We ran RPBE on Y2PTe2S (P-3m1) and found that its density of states within about 0.2 eV of the Fermi level is 1.025 states/eV per atom.

When Nb4AsP3 (C2) (+2.25% (010) biaxial strain) is calculated with r2SCAN meta-GGA (remark: doubtful), the density of states within about 0.2 eV of the Fermi level is 0.113 states/eV per atom.

When NaBiRu2O6 (Cmm2) is calculated with DFT (PBE), the density of states within about 0.2 eV of the Fermi level is 0.523 states/eV per atom and the energy relative to the P4mm structure is -1.22 meV/atom.

When Ca2SbNbO6 (P4/mmm) is calculated with BLYP, the density of states within about 0.2 eV of the Fermi level is 0.146 states/eV per atom.

When copper monoxide (CuO) (P4_2/mmc) (+4.5% shear deformation between [110] and [001]) is calculated with DFT (PBE), the density of states within about 0.2 eV of the Fermi level is 0.561 states/eV per atom, the mean Fermi velocity is 2.916 10⁵ m/s, the energy relative to the unstrained cell is 0.950 meV/atom and the shear stress is 0.627 GPa.

We ran rev-vdW-DF2 on Sn2AsBr (Amm2) (+1.5% uniaxial deformation along [100]) (remark: doubtful) and found that its density of states within about 0.2 eV of the Fermi level is 0.116 states/eV per atom.

We ran WC on Nb2TiCN2 (P-3m1) and found that its density of states within about 0.2 eV of the Fermi level is 0.419 states/eV per atom.

When AlCuMn6 (P4/mmm) is calculated with DFT (PBEsol) (remark: doubtful), the density of states within about 0.2 eV of the Fermi level is 1.117 states/eV per atom, the spin polarisation near the Fermi level is 29.53 % and the largest spin moment on one atom is 1.906 μB.

When WC-type niobium(III) nitride (P-6m2) (-1.6% (10-10) biaxial strain) is calculated with DFT (PBE), the density of states within about 0.2 eV of the Fermi level is 0.119 states/eV per atom, the energy relative to the unstrained cell is 12.94 meV/atom and the mean in-plane stress, positive in tension is -11.93 GPa.

When InAl (P4/mmm) (+4.5% uniaxial deformation along [001]) is calculated with DFT (PBE), the density of states within about 0.2 eV of the Fermi level is 0.471 states/eV per atom and the uniaxial stress, positive in tension is 1.849 GPa.

We ran DFT (PBEsol) on CuMg3O4 (Pm-3m) and found that its density of states within about 0.2 eV of the Fermi level is 0.165 states/eV per atom, its shear modulus (Hill average) is 106.7 GPa, its Young's modulus (Hill average) is 265.0 GPa, its elastic constant C11 is 291.1 GPa, its elastic constant C12 is 111.0 GPa and its elastic constant C44 is 119.5 GPa.

We ran DFT-LDA on Ga2CdAs2 (Cmmm) (remark: doubtful) and found that its density of states within about 0.2 eV of the Fermi level is 0.403 states/eV per atom.

When NiCo7 (Pmm2) (-1.5% (001) biaxial strain) is calculated with WC, the density of states within about 0.2 eV of the Fermi level is 0.814 states/eV per atom, the spin polarisation near the Fermi level is -60.04 % and the largest spin moment on one atom is 1.649 μB.

We ran r2SCAN meta-GGA on SnGaAg2Cu4 (Amm2) and found that its density of states within about 0.2 eV of the Fermi level is 0.253 states/eV per atom.

We ran optB88-vdW on Ga2Zn2C3 (R3m) and found that its density of states within about 0.2 eV of the Fermi level is 0.501 states/eV per atom.

We ran SCAN on La2RhCuSb4 (P-4m2) and found that its density of states within about 0.2 eV of the Fermi level is 0.556 states/eV per atom.

When Ta (Fm-3m) is calculated with DFT (PBE), the density of states within about 0.2 eV of the Fermi level is 1.232 states/eV per atom and the mean Fermi velocity is 5.499 10⁵ m/s.

We ran DFT (PBEsol) on copper(I) gallium oxide (CuGaO2) (P-6m2) (remark: doubtful) and found that its density of states within about 0.2 eV of the Fermi level is 0.499 states/eV per atom and its largest spin moment on one atom is 0.223 μB.

We ran r2SCAN meta-GGA on a 2D sheet of vanadium(IV) selenide (VSe2) and found that its density of states within about 0.2 eV of the Fermi level is 0.829 states/eV per atom.

We ran optB86b-vdW on Si4GeC3 (P-43m) (-0.5% uniaxial deformation along [111]) (remark: doubtful) and found that its density of states within about 0.2 eV of the Fermi level is 0.113 states/eV per atom.

We ran optB88-vdW on PtIr2TiSi4 (Pm) (-1% uniaxial deformation along [010]) and found that its density of states within about 0.2 eV of the Fermi level is 0.473 states/eV per atom.

We ran DFT (PBE) on Pt3Sb (I4/mmm) (+0.75% shear strain between [100] and [001]) (remark: doubtful) and found that its density of states within about 0.2 eV of the Fermi level is 0.185 states/eV per atom.

When SnMgGe2Sb4 (Cm) (-3% uniaxial deformation along [010]) is calculated with DFT (PBE), the density of states within about 0.2 eV of the Fermi level is 0.383 states/eV per atom and the uniaxial stress, positive in tension is -3.202 GPa.

When rammelsbergite (nickel diarsenide) (Pnnm) (-1.6% (001) biaxial strain) is calculated with DFT (PBEsol), the density of states within about 0.2 eV of the Fermi level is 0.379 states/eV per atom, the energy relative to the unstrained cell is 5.468 meV/atom and the mean in-plane stress, positive in tension is -3.476 GPa.